DFT results

We ran r2SCAN on the (010) orthorhombic TiW7 surface (Cmmm, No. 65) (film thickness 4.5 Å) and found that its avg. NN distance rNN is 2.598 Å, its slab thickness d between the centres of the outermost atoms is 2.308 Å and its shortest interatomic distance d_min is 2.506 Å.
We ran PBEsol on monoclinic Ti2CoCu (P21/m, No. 11) (remark: doubtful: it includes the strain energy of another functional's geometry) and found that its ΔHf is -0.14 eV atom⁻¹.
When a neutral Nb vacancy (VNb) (site 4 of 4) in monoclinic TaNb2P3 (Cm, No. 8) (36 atoms per supercell) is calculated with PBEsol (remark: doubtful: the moment doesn't fit the electron count, so bands are partly filled on this k-mesh), the total magnetization of the cell is 0.534 Bohr magnetons and the max. atomic spin moment ms is 0.049 Bohr magnetons.
We ran LDA on the (111) cubic Tl2WCl6 surface (Fm-3m, No. 225) (film thickness 17.4 Å) and found that its WF is 4.70 eV.
We ran LDA on the (111) surface of PdPt3 (Pm-3m) (4.6 Å film) (remark: doubtful) and found that its density of electronic states g(E) within roughly 0.2 eV on either side of the Fermi level is 2.127 states/eV per atom.
We ran PBE on C49-titanium disilicide and found that its density of electronic states g(E) within roughly 0.2 eV on either side of the Fermi level is 0.256 states/eV per atom.
When L12 AlCu3 is calculated with PBE, the ΔHf is -0.18 eV atom⁻¹. Experiment gives AlCu3 (phase not stated) a formation enthalpy of -16.8 kcal/mol (298 K).
When a (101) film of ZnGa2S4 (about 9 Å thick (on the ordered crystal's own axes)) is calculated with LDA, the electron affinity χ is 4.49 eV.
We ran PBEsol on the (100) tetragonal zirconium titanate surface (I-4m2, No. 119) (film thickness 3.9 Å) and found that its electron affinity χ is 3.61 eV.
When neutral S on the Ga site (SGa) in a sheet of gallium monosulfide (36 atoms per supercell) is calculated with vdW-DF2 (remark: doubtful), the ionization energy is 6.17 eV.
When the (10-11) hcp zirconium surface (film thickness 12.1 Å) is calculated with PBEsol, the avg. NN distance rNN is 3.056 Å, the slab thickness d between the centres of the outermost atoms is 9.868 Å and the shortest interatomic distance d_min is 3.025 Å.
We ran LDA on the (110) zincblende gallium bismide surface (film thickness 6.7 Å) and found that its density of electronic states g(E) within roughly 0.2 eV on either side of the Fermi level is 0.165 states/eV per atom.
We ran PBE on the (100) orthorhombic Ga4AlAs5 surface (Imm2, No. 44) (film thickness 8.1 Å) (remark: doubtful: it includes the strain energy of another functional's geometry) and found that its surface energy γ is 0.60 J m⁻².
When TaW (Pm-3m) is calculated with PBEsol, the density of electronic states g(E) within roughly 0.4 eV on either side of the Fermi level is 0.716 states/eV per atom.
We ran PBE on O replacing F (OF) in cubic caesium hexafluoroplatinate(IV) (Fm-3m, No. 225) (4.17% O doping) and found that its total magnetization of the cell is 1 Bohr magnetons and its max. atomic spin moment ms is 0.655 Bohr magnetons.
We ran PBEsol on neutral Cd on the Ag site (CdAg) in CsCl-type AgCd (32 atoms per supercell) and found that its density of electronic states g(E) within roughly 0.4 eV on either side of the Fermi level is 0.249 states/eV per atom.
When the (10-10) ruthenium metal surface (film thickness 4.6 Å) is calculated with PBEsol (remark: doubtful: it includes the strain energy of another functional's geometry), the surface energy γ is 3.24 J m⁻².
We ran PBE0 on the (100) orthorhombic MgCdHg3S5 surface (Imm2, No. 44) (film thickness 8.3 Å) and found that its calculated minimum direct energy gap is 2.700 eV.
When a freestanding sheet of monoclinic Sn2S3Se (Cm, No. 8) (1L) is calculated with MS2, the calculated minimum direct energy gap is 1.482 eV.
When the (0001) hexagonal tantalum disilicide surface (film thickness 10.9 Å) is calculated with PBEsol, the surface energy γ is 2.62 J m⁻².
We ran PBEsol on the (001) monoclinic dilithium carbonate surface (film thickness 5.6 Å) and found that its surface energy γ is 0.20 J m⁻².
We ran HSE06@PBE on a neutral I vacancy in LiIO3 (P63) (30-atom cell) and found that its calculated gap between the highest occupied and lowest unoccupied levels is 3.136 eV, its total magnetization of the cell is 1 Bohr magnetons and its max. atomic spin moment ms is 0.267 Bohr magnetons.
When the (100) monoclinic Zr6CN5 surface (C2/m, No. 12) (film thickness 14.5 Å) is calculated with LDA, the WF is 2.97 eV.
We ran WC on Ge5Si (Imm2) (remark: doubtful: it includes the strain energy of another functional's geometry) and found that its ΔHf is 0.01 eV atom⁻¹.
We ran PBE on tetragonal ZrRuNiSi2 (I-4m2, No. 119) and found that its bulk modulus is 183 GPa.
When Sb replacing Te (SbTe) in trigonal In4TeSeS2 (P3m1, No. 156) (-1.5% biaxial strain in the (0001) plane (indexed on the ordered cell), 1 in 4) is calculated with PBE+D3(BJ) (remark: doubtful: the moment doesn't fit the electron count, so bands are partly filled on this k-mesh), the total magnetization of the cell is 0.556 Bohr magnetons and the max. atomic spin moment ms is 0.125 Bohr magnetons.
When Mn substituting for Zn in CdHgZnS3 (P3m1) (under +2% of biaxial strain in the (0001) plane (on the ordered crystal's own axes), 1 in 4) is calculated with HSE06, the calculated largest energy gap near the Fermi level is 1.432 eV, the calculated gap between the highest occupied and lowest unoccupied levels is 1.432 eV, the total magnetization of the cell is 5 Bohr magnetons and the max. atomic spin moment ms is 4.479 Bohr magnetons.
When the (001) orthorhombic Mn2Ru3 surface (Immm, No. 71) (film thickness 6.6 Å) is calculated with PBE (remark: not the ground state), the avg. NN distance rNN is 2.540 Å, the slab thickness d between the centres of the outermost atoms is 5.084 Å and the shortest interatomic distance d_min is 2.540 Å.
When trigonal Ga8Te2SeS5 (P3m1, No. 156) is calculated with PBE+D3(BJ), the mass density is 4.568 g/cm³, the avg. NN distance rNN is 2.429 Å, the length of lattice vector a is 3.747 Å, the c-axis length is 31.46 Å, the average nearest-neighbor distance around Se (CN = 3) is 2.465 Å and the average nearest-neighbor distance around S (CN = 3) is 2.390 Å.
We ran PBEsol on rhombohedral GeSb2Se2Te2 (R-3m, No. 166) and found that its density of electronic states g(E) within roughly 0.2 eV on either side of the Fermi level is 0.118 states/eV per atom.
We ran PET-OMAD-S+D3(BJ) (machine-learned potential) on a freestanding sheet of trigonal HfSSe (P3m1, No. 156) (3-layer slab) and found that its cleavage energy is 0.72 J m⁻².
We ran PBEsol on orthorhombic Au2Ag7In3 (Amm2, No. 38) and found that its mass density is 11.40 g/cm³, its avg. NN distance rNN is 2.868 Å, its length of lattice vector a is 9.297 Å, its cell length b is 2.981 Å, its c-axis length is 15.69 Å and its average nearest-neighbor distance around In (CN = 12) is 2.973 Å.